First-principles data

1. PtTe [R-3m, no. 166]: rev-vdW-DF2 formation energy per atom -0.31 eV per atom
2. InGa3Te2Se2 [P3m1], neutral Ga-on-In antisite, 32-atom cell: PBE+D3(BJ) average outward displacement of the defect's nearest neighbors -0.137 Å, displacement d_max of the most displaced host atom 0.205 Å